DFT results

Co₂OCl₂ [#119] by r²SCAN+rVV10 -> density 3.85 g/cm³, energy relative to competing phases 99 meV/atom, cohesive energy (E_coh) 4.13 eV atom⁻¹
D024 ZrPt₃ by DFT (PBE) -> density 16.94 g/cm³, cohesive energy (E_coh) 6.75 eV atom⁻¹, total density of states (TDOS) at EF 0.12 per eV per atom
YbNiSi [#62] by r2SCAN meta-GGA -> density 8.81 g/cm³, energy relative to competing phases -21 meV/atom, cohesive energy (E_coh) 4.49 eV atom⁻¹, total density of states (TDOS) at EF 1.00 per eV per atom
Mg₂TeS [#92] by DFT (PBE) -> density 2.95 g/cm³, energy relative to competing phases 50 meV/atom, cohesive energy (E_coh) 3.23 eV atom⁻¹
BaTa₂O₆ [#12] by r2SCAN meta-GGA -> density 7.01 g/cm³, energy relative to competing phases 66 meV/atom, cohesive energy (E_coh) 7.11 eV atom⁻¹; vs lab value: BaTa2O6 (hexagonal, P6/mmm): density 7.65 g/cm³ (experimental density)
AgBi₂CuSe₄ [#74] by r2SCAN meta-GGA -> density 7.94 g/cm³, energy relative to competing phases 74 meV/atom, cohesive energy (E_coh) 2.93 eV atom⁻¹
KNa₂Cu₃Te₃ [#187] by r²SCAN+rVV10 -> density 4.90 g/cm³, energy relative to competing phases 31 meV/atom, cohesive energy (E_coh) 3.18 eV atom⁻¹
Pd2(OH)F3 [P21] by r2SCAN meta-GGA -> density 5.73 g/cm³, energy relative to competing phases 64 meV/atom, cohesive energy (E_coh) 3.47 eV atom⁻¹
SrAgBi [P63mc] by r2SCAN meta-GGA -> density 7.41 g/cm³, cohesive energy (E_coh) 3.04 eV atom⁻¹, total density of states (TDOS) at EF 0.01 per eV per atom
CsNiO2 [Fd-3m] by r²SCAN+U -> density 5.06 g/cm³, energy relative to competing phases 97 meV/atom
Ga₂(PO₄)F₃ [#146] by r2SCAN meta-GGA -> density 3.38 g/cm³, energy relative to competing phases 87 meV/atom, cohesive energy (E_coh) 4.77 eV atom⁻¹
Y₃Sn [#221] by DFT (PBE) -> density 5.67 g/cm³, cohesive energy (E_coh) 4.35 eV atom⁻¹, total density of states (TDOS) at EF 1.50 per eV per atom
SrLaV2O6 [Fm-3m] by r2SCAN meta-GGA -> density 6.09 g/cm³, energy relative to competing phases 1 meV/atom, cohesive energy (E_coh) 6.38 eV atom⁻¹, total density of states (TDOS) at EF 0.31 per eV per atom
EuTcH8 [Amm2] by r2SCAN meta-GGA -> density 4.79 g/cm³, energy relative to competing phases 83 meV/atom, cohesive energy (E_coh) 2.90 eV atom⁻¹, total density of states (TDOS) at EF 0.49 per eV per atom
BaSb₂O₆ [#162] by DFT (PBE) -> density 5.39 g/cm³, energy relative to competing phases -179 meV/atom, cohesive energy (E_coh) 4.75 eV atom⁻¹
CoMnIn2O6 [P21/c] by r²SCAN+U -> density 6.89 g/cm³, energy relative to competing phases 52 meV/atom
NaBaPdH3 [P63/mmc] by r2SCAN meta-GGA -> density 4.64 g/cm³, energy relative to competing phases -8 meV/atom, cohesive energy (E_coh) 2.88 eV atom⁻¹
Rb₂OsTaO₆ [#74] by r²SCAN+rVV10 -> density 7.18 g/cm³, energy relative to competing phases 26 meV/atom, cohesive energy (E_coh) 5.71 eV atom⁻¹
Mn3Ni3SbAs2 [I-4m2] by r2SCAN meta-GGA -> density 7.30 g/cm³, energy relative to competing phases 14 meV/atom, cohesive energy (E_coh) 3.94 eV atom⁻¹, total density of states (TDOS) at EF 0.29 per eV per atom
BaHfF6 [R-3] by r2SCAN meta-GGA -> density 6.02 g/cm³, energy relative to competing phases 30 meV/atom, cohesive energy (E_coh) 5.87 eV atom⁻¹
Mg₃Mn₃V₂S₈ [#164] by r2SCAN meta-GGA -> density 3.61 g/cm³, cohesive energy (E_coh) 4.31 eV atom⁻¹
KBe₄AsSe₃ [#38] by r2SCAN meta-GGA -> density 3.25 g/cm³, energy relative to competing phases 28 meV/atom, cohesive energy (E_coh) 3.74 eV atom⁻¹
Na₂(N₃)(OCN) [#160] by r2SCAN meta-GGA -> density 1.91 g/cm³, energy relative to competing phases 134 meV/atom, cohesive energy (E_coh) 4.55 eV atom⁻¹
CoMnFeO₄ [#74] by r²SCAN+U -> density 5.13 g/cm³